Relaxed structures from a DFT study of these cases:
- the etch step (*Ge)(*Si)GeH2 + H(g) → (*Si)GeH3 + *Ge• (H• breaking the Ge-Ge back bond; once the site has reacted with 1 H2) on Si0.5Ge0.5(100)-(2×1), with one H on each dimer atom
- the etch step H(g) → H (on the site's neighbour Ge), with the surface's Ge-Ge parted (the first reaction of H• near the Ge-Ge back bond of (*Ge)(*Si)GeH2; once the site has reacted with 1 H2) on Si0.5Ge0.5(100)-(2×1), with one H on each dimer atom

They can include metastable forms, forms that only their symmetry keeps from distorting, and reference structures, such as a clean host or a free molecule. Many lattices were held, and may come from another functional. Learned potentials proposed many of the starting structures, and made any amorphous part.

A slab (28 Ge, 27 H and 28 Si atoms, net moment 1 μB), relaxed in r2SCAN+rVV10 with the first 32 atoms held:
83
Lattice="11.0667 0 0 0 11.0667 0 0 0 22.5" pbc="T T F"
H 3.598 0.842 6.015
H 9.121 0.841 6.005
H 4.704 1.916 6.021
H 10.257 1.954 6.036
H 0.807 3.582 6.037
H 6.372 3.599 6.016
H 1.93 4.685 6.029
H 7.483 4.721 6.046
H 9.133 6.326 6.044
H 3.584 6.371 6
H 4.724 7.489 6.036
H 10.237 7.505 6.044
H 0.831 9.102 6.049
H 6.342 9.119 6.042
H 1.928 10.234 6.016
H 7.467 10.225 6.018
Ge 2.767 0 6.959
Ge 8.3 0 6.959
Si 0 2.767 6.959
Ge 5.533 2.767 6.959
Ge 2.767 5.533 6.959
Si 8.3 5.533 6.959
Si 0 8.3 6.959
Si 5.533 8.3 6.959
Si 1.383 1.383 8.343
Ge 6.917 1.383 8.343
Si 4.15 4.15 8.343
Ge 9.683 4.15 8.343
Si 1.383 6.917 8.343
Si 6.917 6.917 8.343
Ge 4.15 9.683 8.343
Ge 9.683 9.683 8.343
Si 2.737 2.773 9.687
Si 0.054 5.524 9.705
Ge 5.529 5.541 9.722
Ge 2.756 8.278 9.747
Si 8.268 8.297 9.678
Si 5.531 11.051 9.723
Ge 11.065 0.053 9.765
Ge 8.334 2.742 9.788
Ge 9.675 6.915 11.011
Ge 4.084 1.325 11.07
Si 1.375 4.122 11.099
Si 6.931 4.169 11.056
Si 1.391 9.701 11.061
Ge 6.913 9.666 11.128
Si 9.718 1.408 11.236
Ge 4.168 6.928 11.234
Ge 5.526 2.786 12.365
Si 8.283 5.543 12.362
Ge 11.06 8.376 12.411
Si 2.712 10.965 12.485
Si 0.056 2.789 12.559
Ge 2.721 5.478 12.594
Si 5.584 8.32 12.622
Ge 8.312 11.06 12.605
Si 7 6.84 13.843
Si 1.421 1.32 13.851
Ge 6.849 1.469 13.917
Ge 9.651 4.248 13.852
Ge 1.267 6.954 13.886
Si 9.73 9.648 13.925
Si 4.168 9.725 13.911
Ge 4.221 4.089 13.953
Si 5.029 0.497 15.101
Si 6.073 5.085 15.116
Si 10.528 6.071 15.149
Ge 8.792 7.793 15.139
Si 11.053 0.037 15.202
Ge 3.261 2.188 15.152
Ge 7.792 3.34 15.162
H 3.624 6.835 15.487
Ge 3.648 8.336 15.799
H 10.147 0.962 15.947
H 0.789 10.357 16.209
H 5.387 0.117 16.499
H 5.748 5.491 16.513
H 10.873 5.656 16.54
H 2.855 2.527 16.605
H 8.191 2.985 16.612
H 8.346 8.155 16.573
H 2.404 8.706 16.602
H 4.878 8.551 16.703

A slab (28 Ge, 27 H and 28 Si atoms, net moment 1 μB), relaxed in r2SCAN+rVV10 with the first 32 atoms held:
83
Lattice="11.0667 0 0 0 11.0667 0 0 0 25" pbc="T T F"
H 3.598 0.842 6.015
H 9.121 0.841 6.005
H 4.704 1.916 6.021
H 10.257 1.954 6.036
H 0.807 3.582 6.037
H 6.372 3.599 6.016
H 1.93 4.685 6.029
H 7.483 4.721 6.046
H 9.133 6.326 6.044
H 3.584 6.371 6
H 4.724 7.489 6.036
H 10.237 7.505 6.044
H 0.831 9.102 6.049
H 6.342 9.119 6.042
H 1.928 10.234 6.016
H 7.467 10.225 6.018
Ge 2.767 0 6.959
Ge 8.3 0 6.959
Si 0 2.767 6.959
Ge 5.533 2.767 6.959
Ge 2.767 5.533 6.959
Si 8.3 5.533 6.959
Si 0 8.3 6.959
Si 5.533 8.3 6.959
Si 1.383 1.383 8.343
Ge 6.917 1.383 8.343
Si 4.15 4.15 8.343
Ge 9.683 4.15 8.343
Si 1.383 6.917 8.343
Si 6.917 6.917 8.343
Ge 4.15 9.683 8.343
Ge 9.683 9.683 8.343
Si 2.73 2.795 9.684
Si 0.05 5.525 9.704
Ge 5.52 5.539 9.733
Ge 2.753 8.281 9.743
Si 8.276 8.293 9.687
Si 5.535 11.047 9.717
Ge 11.059 0.047 9.768
Ge 8.337 2.743 9.783
Ge 4.089 1.344 11.033
Ge 9.692 6.91 11.035
Si 1.367 4.14 11.113
Si 6.938 4.163 11.053
Si 1.391 9.69 11.069
Ge 6.914 9.661 11.133
Si 9.72 1.411 11.237
Ge 4.145 6.931 11.244
Ge 5.575 2.73 12.345
Si 8.271 5.544 12.362
Ge 0.021 8.345 12.435
Si 2.71 11.01 12.434
Si 0.049 2.802 12.561
Ge 2.721 5.468 12.621
Si 5.564 8.32 12.619
Ge 8.337 11.039 12.602
Si 1.426 1.335 13.84
Si 6.983 6.841 13.842
Si 4.105 9.736 13.846
Ge 6.85 1.413 13.94
Ge 4.268 4.042 13.889
Ge 9.638 4.261 13.853
Si 9.773 9.637 13.933
Ge 1.685 6.413 14.654
Si 4.996 0.443 15.11
Ge 3.275 2.187 15.137
Si 6.066 5.067 15.1
Ge 8.77 7.822 15.125
Si 11.006 0.113 15.196
Ge 7.787 3.322 15.157
Si 10.449 6.068 15.222
Ge 3.046 8.287 15.42
H 2.228 5.32 15.635
H 10.032 1.085 15.777
H 4.244 7.611 16.115
H 0.654 10.539 16.331
H 5.342 0.035 16.503
H 5.702 5.459 16.492
H 2.315 9.077 16.511
H 2.874 2.553 16.583
H 8.197 2.99 16.61
H 10.514 5.59 16.637
H 8.323 8.169 16.563

A slab (28 Ge, 27 H and 28 Si atoms, net moment 1 μB), relaxed in r2SCAN+rVV10 with the first 32 atoms held:
83
Lattice="11.0667 0 0 0 11.0667 0 0 0 25" pbc="T T F"
H 3.598 0.842 6.015
H 9.121 0.841 6.005
H 4.704 1.916 6.021
H 10.257 1.954 6.036
H 0.807 3.582 6.037
H 6.372 3.599 6.016
H 1.93 4.685 6.029
H 7.483 4.721 6.046
H 9.133 6.326 6.044
H 3.584 6.371 6
H 4.724 7.489 6.036
H 10.237 7.505 6.044
H 0.831 9.102 6.049
H 6.342 9.119 6.042
H 1.928 10.234 6.016
H 7.467 10.225 6.018
Ge 2.767 0 6.959
Ge 8.3 0 6.959
Si 0 2.767 6.959
Ge 5.533 2.767 6.959
Ge 2.767 5.533 6.959
Si 8.3 5.533 6.959
Si 0 8.3 6.959
Si 5.533 8.3 6.959
Si 1.383 1.383 8.343
Ge 6.917 1.383 8.343
Si 4.15 4.15 8.343
Ge 9.683 4.15 8.343
Si 1.383 6.917 8.343
Si 6.917 6.917 8.343
Ge 4.15 9.683 8.343
Ge 9.683 9.683 8.343
Si 2.736 2.774 9.689
Si 0.053 5.524 9.707
Ge 5.525 5.547 9.723
Si 8.268 8.297 9.677
Si 5.53 11.053 9.724
Ge 11.065 0.054 9.765
Ge 8.33 2.747 9.79
Ge 2.754 8.28 9.75
Ge 9.675 6.917 11.01
Ge 4.081 1.324 11.073
Si 1.379 4.128 11.102
Si 6.929 4.174 11.057
Si 1.388 9.701 11.065
Ge 6.914 9.67 11.126
Si 9.72 1.413 11.234
Ge 4.164 6.93 11.238
Ge 5.524 2.789 12.363
Si 8.284 5.547 12.363
Ge 11.058 8.373 12.412
Si 2.71 10.961 12.492
Si 0.057 2.795 12.559
Ge 2.716 5.488 12.605
Si 5.586 8.324 12.619
Ge 8.313 11.065 12.601
Si 7.002 6.847 13.843
Si 1.423 1.324 13.852
Ge 6.85 1.474 13.912
Ge 9.656 4.258 13.853
Ge 1.274 6.976 13.904
Si 4.174 9.722 13.917
Si 9.731 9.655 13.92
Ge 4.225 4.097 13.952
Si 5.032 0.502 15.097
Ge 3.264 2.195 15.15
Si 6.079 5.088 15.114
Ge 8.789 7.806 15.138
Si 11.066 0.029 15.201
Ge 7.797 3.343 15.158
Si 10.526 6.084 15.154
H 3.543 6.859 15.582
Ge 3.751 8.355 15.845
H 10.171 0.944 15.971
H 0.815 10.33 16.184
H 5.391 0.123 16.495
H 5.755 5.489 16.513
H 10.854 5.665 16.547
H 2.86 2.532 16.603
H 8.185 2.983 16.61
H 8.342 8.172 16.57
H 5.1 8.473 16.581
H 2.655 8.861 16.78

A slab (28 Ge, 27 H and 28 Si atoms, net moment 1 μB), relaxed in r2SCAN+rVV10 with the first 32 atoms held:
83
Lattice="11.0667 0 0 0 11.0667 0 0 0 25" pbc="T T F"
H 3.598 0.842 6.015
H 9.121 0.841 6.006
H 4.704 1.916 6.021
H 10.257 1.954 6.036
H 0.807 3.582 6.037
H 6.372 3.599 6.017
H 1.93 4.685 6.029
H 7.483 4.721 6.046
H 9.133 6.326 6.044
H 3.584 6.371 6
H 4.724 7.488 6.036
H 10.237 7.505 6.044
H 0.831 9.102 6.049
H 6.342 9.119 6.042
H 1.928 10.234 6.017
H 7.467 10.225 6.018
Ge 2.767 0 6.959
Ge 8.3 0 6.959
Si 0 2.767 6.959
Ge 5.533 2.767 6.959
Ge 2.767 5.533 6.959
Si 8.3 5.533 6.959
Si 0 8.3 6.959
Si 5.533 8.3 6.959
Si 1.383 1.383 8.343
Ge 6.917 1.383 8.343
Si 4.15 4.15 8.343
Ge 9.683 4.15 8.343
Si 1.383 6.917 8.343
Si 6.917 6.917 8.343
Ge 4.15 9.683 8.343
Ge 9.683 9.683 8.343
Si 2.736 2.774 9.687
Si 0.054 5.523 9.705
Ge 5.528 5.545 9.725
Ge 2.754 8.28 9.75
Si 8.269 8.296 9.68
Si 5.531 11.052 9.725
Ge 11.064 0.053 9.765
Ge 8.331 2.745 9.79
Ge 9.675 6.912 11.012
Ge 4.083 1.327 11.071
Si 1.377 4.123 11.101
Si 6.93 4.172 11.059
Si 1.39 9.702 11.064
Ge 6.913 9.666 11.129
Si 9.718 1.411 11.235
Ge 4.166 6.93 11.239
Ge 5.523 2.788 12.366
Si 8.283 5.544 12.366
Ge 11.059 8.372 12.411
Si 2.71 10.966 12.487
Si 0.055 2.792 12.561
Ge 2.719 5.479 12.599
Si 5.583 8.322 12.626
Ge 8.314 11.06 12.604
Si 7.002 6.844 13.848
Si 1.421 1.322 13.853
Ge 6.845 1.467 13.915
Ge 9.649 4.248 13.857
Ge 1.265 6.955 13.891
Si 4.164 9.725 13.916
Si 9.733 9.651 13.926
Ge 4.224 4.094 13.956
Si 5.027 0.497 15.103
Si 6.077 5.086 15.12
Ge 8.792 7.8 15.143
Si 11.053 0.04 15.205
Ge 3.262 2.192 15.153
Ge 7.792 3.335 15.164
Si 10.525 6.073 15.153
H 3.636 6.834 15.482
Ge 3.626 8.334 15.798
H 10.146 0.964 15.948
H 0.789 10.361 16.213
H 5.388 0.118 16.5
H 5.752 5.491 16.518
H 10.871 5.659 16.543
H 2.854 2.529 16.606
H 8.188 2.977 16.615
H 8.346 8.163 16.577
H 2.361 8.683 16.578
H 4.834 8.567 16.728

A slab (28 Ge, 27 H and 28 Si atoms, net moment 1 μB), relaxed in r2SCAN+rVV10 with the first 32 atoms held:
83
Lattice="11.0667 0 0 0 11.0667 0 0 0 25" pbc="T T F"
H 3.598 0.842 6.015
H 9.121 0.841 6.005
H 4.704 1.916 6.021
H 10.257 1.954 6.036
H 0.807 3.582 6.037
H 6.372 3.599 6.016
H 1.93 4.685 6.029
H 7.483 4.721 6.046
H 9.133 6.326 6.044
H 3.584 6.371 6
H 4.724 7.489 6.036
H 10.237 7.505 6.044
H 0.831 9.102 6.049
H 6.342 9.119 6.042
H 1.928 10.234 6.016
H 7.467 10.225 6.018
Ge 2.767 0 6.959
Ge 8.3 0 6.959
Si 0 2.767 6.959
Ge 5.533 2.767 6.959
Ge 2.767 5.533 6.959
Si 8.3 5.533 6.959
Si 0 8.3 6.959
Si 5.533 8.3 6.959
Si 1.383 1.383 8.343
Ge 6.917 1.383 8.343
Si 4.15 4.15 8.343
Ge 9.683 4.15 8.343
Si 1.383 6.917 8.343
Si 6.917 6.917 8.343
Ge 4.15 9.683 8.343
Ge 9.683 9.683 8.343
Si 2.736 2.775 9.688
Si 0.054 5.524 9.706
Ge 5.531 5.543 9.723
Ge 2.756 8.279 9.749
Si 8.268 8.297 9.679
Si 5.53 11.053 9.724
Ge 11.064 0.054 9.764
Ge 8.331 2.746 9.79
Ge 9.674 6.915 11.011
Ge 4.083 1.327 11.071
Si 1.376 4.124 11.101
Si 6.931 4.171 11.06
Si 1.39 9.702 11.061
Ge 6.913 9.668 11.128
Si 9.718 1.412 11.235
Ge 4.169 6.929 11.236
Ge 5.523 2.788 12.367
Si 8.286 5.544 12.366
Ge 11.058 8.378 12.408
Si 2.708 10.966 12.485
Si 0.054 2.793 12.561
Ge 2.72 5.482 12.596
Si 5.584 8.323 12.623
Ge 8.312 11.063 12.604
Si 7.002 6.844 13.846
Si 1.42 1.323 13.853
Ge 6.844 1.467 13.917
Ge 9.652 4.251 13.859
Ge 1.27 6.964 13.886
Si 4.162 9.722 13.911
Si 9.732 9.652 13.922
Ge 4.222 4.095 13.955
Si 5.023 0.496 15.101
Si 6.075 5.086 15.119
Si 10.532 6.077 15.148
Ge 8.795 7.799 15.137
Si 11.063 0.028 15.205
Ge 3.259 2.194 15.153
Ge 7.791 3.336 15.165
H 3.631 6.824 15.475
Ge 3.655 8.324 15.795
H 10.167 0.941 15.975
H 0.813 10.332 16.188
H 5.38 0.114 16.499
H 5.75 5.492 16.516
H 10.877 5.665 16.539
H 2.853 2.53 16.606
H 8.186 2.979 16.616
H 8.353 8.163 16.572
H 2.42 8.689 16.615
H 4.896 8.537 16.687
